Calculated properties

When a freestanding (101)-oriented Hf0.5Zr0.5O2 thin film 8 cation layers thick, cut from the ferroelectric orthorhombic Pca2_1 phase (polar along c, Hf and Zr ordered in alternate layers, after adsorption of 1 HCl on each face of the 37 Å² cell) is calculated with r²SCAN+rVV10 (remark: not checked against measurements; it may have no barrier to the lower form; only metastable), the cation interlayer distance d_7,8, counted from the positive polar face is 1.697 Å.